PET-OMat-S+D3(BJ) (machine-learned potential) predicts that a two-dimensional (2D) nanosheet of ordered PtSe₀.₂₅S₁.₇₅ (P3m1, #156) (3-layer-thick film) has a cleaving energy of 0.6 J m-2.
DFT (PBE) gives HfZrAs2 (P-6m2) an enthalpy of formation of -1.1 eV/atom.
DFT (LDA) gives the (001) surface of diamond-cubic Ge (Fd-3m) (8.5 Å film, hydrogen-capped) a valence band maximum below the vacuum level of 4.8 eV.
r2SCAN+D3(BJ) predicts that SnPtS₂Se₂ (P2/m, #10) has a lattice parameter a of 5.748 Å, a lattice parameter b of 3.699 Å, a c-axis length of 6.362 Å, a density of 6.579 g/cm3, an average nearest-neighbor distance ⟨dNN⟩ of 2.468 Å and a β (conventional cell) of 91.08 deg.